Pca2_1 ZrO2 (100) slab in vacuum (6 cation layers), polar axis along c, 1 O per surface replaced by 2 Cl each, per 26 Å² cell by r2SCAN+rVV10 (remark: not checked against measurements) → surface stress along the cell's 5.06 Å edge (positive if tensile) -2.59 N/m, surface stress perpendicular to the cell's 5.06 Å edge (positive if tensile) -4.67 N/m, magnitude of the shear surface stress along the cell's 5.06 Å edge 1.85 N/m
Pca2_1 Hf0.5Zr0.5O2 (010) slab in vacuum (4 cation layers), P_s along c, interleaved Hf and Zr atomic layers, nothing adsorbed by r2SCAN+rVV10 (remark: not checked against measurements) → surface stress along the cell's 5.06 Å edge (positive if tensile) -2.44 N/m, surface stress perpendicular to the cell's 5.06 Å edge (positive if tensile) 0.95 N/m, magnitude of the shear surface stress along the cell's 5.06 Å edge 0.07 N/m